Simulation summary

Task: estimate the r2SCAN result for the (100) facet of orthorhombic FeTaGe [Pnma] (Ta termination above Fe).
Answer: local moment on the iron atoms nearest the surface 2.28 Bohr magnetons

Task: estimate the r2SCAN+rVV10 result for the (111) facet of orthorhombic cerium diantimonide (CeSb₂) [Cmce] (Sb termination above Ce and Ce).
Answer: local moment on the cerium atoms nearest the surface 1.02 Bohr magnetons

Task: estimate the r2SCAN+U result for the (110) facet of thortveitite-type manganese pyrophosphate (2 O termination above Mn).
Answer: local moment on the manganese atoms nearest the surface 4.14 Bohr magnetons

Task: estimate the r2SCAN result for the (100) surface of MoCoP [Pnma] (ending in Mo over Co).
Answer: local moment on the cobalt atoms nearest the surface 0.58 Bohr magnetons

Task: estimate the r2SCAN result for the (121) facet of tetragonal Pt₄Fe [I4/m] (Pt4Fe termination above Pt4Fe).
Answer: local moment on the platinum atoms nearest the surface 0.32 Bohr magnetons and local moment on the iron atoms nearest the surface 3.56 Bohr magnetons

Task: estimate the r2SCAN result for the (010) surface of Ba2Ru7O18 [P-1] (ending in half a plane of RuO2 over O).
Answer: local moment on the ruthenium atoms nearest the surface 0.28 Bohr magnetons

Q: What does r2SCAN give for the (121) facet of orthorhombic CrInZnS₄ [Imma] (a half-occupied layer of S termination above a half-occupied layer of Cr, a half-occupied layer of S and S)?
A: The local moment on the chromium atoms nearest the surface is 2.67 Bohr magnetons.

Task: estimate the r2SCAN result for the (10-10) surface of Sm3MnGaS7 [P63] (ending in half a plane of Mn over 2 S) (remark: 4f moments left out).
Answer: local moment on the manganese atoms nearest the surface 3.94 Bohr magnetons